Simulation summary

tetragonal Na2SrSbF [P4/mmm] / PBEsol / conduction-band effective mass 0.20 m_e
tetragonal Pt2CuZn [P4/mmm] / PBEsol / room-temperature resistivity 5.1 uOhm cm
tetragonal MgHgGe2As4 [I-4], -2.4% axial strain in the [001] direction / r²SCAN / mean atomic volume 24.8 Å³ per atom
magnesite (MgCO3) [R-3c], -1.5% uniaxial strain along [1-100] / r²SCAN / avg. transverse strain ε_T 0.418 %
monoclinic ScSeF [C2/m] / rVV10 / calculated band gap 1.61 eV
rhombohedral NaBiTe2 [R3m] / r²SCAN / conduction-band effective mass 0.17 m_e
hexagonal Nb2NiAl3 [P63/mmc] / PET-OMat-S (machine-learned potential) / formation energy from the elements -0.51 eV atom⁻¹
BaCa3S4 [Cmmm], +4.5% shear strain between [001] and [100] / PBEsol / lowest ω_opt(Γ) (< 0 if imaginary) 82.91 cm^-1 / ε_∞ (isotropic average) 5.228 / isotropically averaged refractive index n(λ → ∞) 2.287